Simulation summary

KYMg₄Se₆ [P3̄m1], temperature: 300 by Boltzmann equation in PET-MAD, on a structure that the potential relaxed and DFT didn't → average lattice thermal conductivity at 300 K from the Boltzmann transport equation with a machine-learned potential 6.80 W/(m·K), largest principal value of the lattice thermal conductivity tensor at 300 K (machine learning interatomic potential, phonon BTE) 8.99 W/(m·K), lattice thermal conductivity along the least conductive direction at 300 K (BTE, machine-learned potential) 2.43 W/(m·K), ratio of maximum to minimum directional lattice thermal conductivity at 300 K from the Boltzmann transport equation with a machine learning interatomic potential 3.71, Tr(κ_L)/3 of the isotope-pure crystal at 300 K from the phonon Boltzmann equation with an ML interatomic potential 7.22 W/(m·K), avg. phonon linewidth/frequency (300 K, BTE, ML potential) 1.00 %
NiGeO₃ [C2/c], temperature: 300 by Boltzmann equation in PET-OMat, on a structure that the potential relaxed and DFT didn't → average lattice thermal conductivity at 300 K from the Boltzmann transport equation with a machine-learned potential 10.29 W/(m·K), largest principal value of the lattice thermal conductivity tensor at 300 K (machine learning interatomic potential, phonon BTE) 14.28 W/(m·K), lattice thermal conductivity along the least conductive direction at 300 K (BTE, machine-learned potential) 8.17 W/(m·K), ratio of maximum to minimum directional lattice thermal conductivity at 300 K from the Boltzmann transport equation with a machine learning interatomic potential 1.75, Tr(κ_L)/3 of the isotope-pure crystal at 300 K from the phonon Boltzmann equation with an ML interatomic potential 10.47 W/(m·K), avg. phonon linewidth/frequency (300 K, BTE, ML potential) 1.41 %
Bi₄CuRh₄SnIr₃Te₃Se₈ [R3], temperature: 300 by Boltzmann equation in PET-MAD, on a structure that the potential relaxed and DFT didn't → average lattice thermal conductivity at 300 K from the Boltzmann transport equation with a machine-learned potential 2.32 W/(m·K), largest principal value of the lattice thermal conductivity tensor at 300 K (machine learning interatomic potential, phonon BTE) 2.72 W/(m·K), lattice thermal conductivity along the least conductive direction at 300 K (BTE, machine-learned potential) 2.12 W/(m·K), ratio of maximum to minimum directional lattice thermal conductivity at 300 K from the Boltzmann transport equation with a machine learning interatomic potential 1.28, Tr(κ_L)/3 of the isotope-pure crystal at 300 K from the phonon Boltzmann equation with an ML interatomic potential 2.33 W/(m·K), avg. phonon linewidth/frequency (300 K, BTE, ML potential) 1.60 %
ordered LaGa₀.₅Al₀.₅O₃ [R3̄], temperature: 300 by Boltzmann equation in PET-MAD, on a structure that the potential relaxed and DFT didn't → average lattice thermal conductivity at 300 K from the Boltzmann transport equation with a machine-learned potential 4.92 W/(m·K), largest principal value of the lattice thermal conductivity tensor at 300 K (machine learning interatomic potential, phonon BTE) 5.59 W/(m·K), lattice thermal conductivity along the least conductive direction at 300 K (BTE, machine-learned potential) 4.59 W/(m·K), ratio of maximum to minimum directional lattice thermal conductivity at 300 K from the Boltzmann transport equation with a machine learning interatomic potential 1.22, Tr(κ_L)/3 of the isotope-pure crystal at 300 K from the phonon Boltzmann equation with an ML interatomic potential 4.93 W/(m·K), avg. phonon linewidth/frequency (300 K, BTE, ML potential) 2.93 %
KBeP [P4/nmm], temperature: 300 by Boltzmann equation in PET-MAD, on a structure that the potential relaxed and DFT didn't → average lattice thermal conductivity at 300 K from the Boltzmann transport equation with a machine-learned potential 9.46 W/(m·K), largest principal value of the lattice thermal conductivity tensor at 300 K (machine learning interatomic potential, phonon BTE) 12.16 W/(m·K), lattice thermal conductivity along the least conductive direction at 300 K (BTE, machine-learned potential) 4.06 W/(m·K), ratio of maximum to minimum directional lattice thermal conductivity at 300 K from the Boltzmann transport equation with a machine learning interatomic potential 2.99, Tr(κ_L)/3 of the isotope-pure crystal at 300 K from the phonon Boltzmann equation with an ML interatomic potential 9.57 W/(m·K), avg. phonon linewidth/frequency (300 K, BTE, ML potential) 1.50 %
alpha-CuMoO4 [P-1], temperature: 300 by Boltzmann equation in PET-OMat, on a structure that the potential relaxed and DFT didn't (remark: without scattering by spins) → average lattice thermal conductivity at 300 K from the Boltzmann transport equation with a machine-learned potential 1.07 W/(m·K), largest principal value of the lattice thermal conductivity tensor at 300 K (machine learning interatomic potential, phonon BTE) 1.46 W/(m·K), lattice thermal conductivity along the least conductive direction at 300 K (BTE, machine-learned potential) 0.64 W/(m·K), ratio of maximum to minimum directional lattice thermal conductivity at 300 K from the Boltzmann transport equation with a machine learning interatomic potential 2.28, Tr(κ_L)/3 of the isotope-pure crystal at 300 K from the phonon Boltzmann equation with an ML interatomic potential 1.07 W/(m·K), aa component of the lattice thermal conductivity tensor at 300 K (phonon Boltzmann equation, ML interatomic potential) 1.38 W/(m·K)
MgNiO2 [P4/mmm], temperature: 300, grain: 20 by Boltzmann equation in PET-OMat, on a structure that the potential relaxed and DFT didn't (remark: without scattering by spins) → average lattice thermal conductivity at 300 K from the Boltzmann transport equation with a machine-learned potential 32.74 W/(m·K), largest principal value of the lattice thermal conductivity tensor at 300 K (machine learning interatomic potential, phonon BTE) 33.97 W/(m·K), lattice thermal conductivity along the least conductive direction at 300 K (BTE, machine-learned potential) 30.26 W/(m·K), ratio of maximum to minimum directional lattice thermal conductivity at 300 K from the Boltzmann transport equation with a machine learning interatomic potential 1.12, Tr(κ_L)/3 of the isotope-pure crystal at 300 K from the phonon Boltzmann equation with an ML interatomic potential 33.98 W/(m·K), aa component of the lattice thermal conductivity tensor at 300 K (phonon Boltzmann equation, ML interatomic potential) 33.97 W/(m·K)
SrFe₂O₄ [P2₁], temperature: 300 by Boltzmann equation in PET-OMat, on a structure that the potential relaxed and DFT didn't → average lattice thermal conductivity at 300 K from the Boltzmann transport equation with a machine-learned potential 1.34 W/(m·K), largest principal value of the lattice thermal conductivity tensor at 300 K (machine learning interatomic potential, phonon BTE) 1.54 W/(m·K), lattice thermal conductivity along the least conductive direction at 300 K (BTE, machine-learned potential) 1.14 W/(m·K), ratio of maximum to minimum directional lattice thermal conductivity at 300 K from the Boltzmann transport equation with a machine learning interatomic potential 1.36, Tr(κ_L)/3 of the isotope-pure crystal at 300 K from the phonon Boltzmann equation with an ML interatomic potential 1.34 W/(m·K), avg. phonon linewidth/frequency (300 K, BTE, ML potential) 4.23 %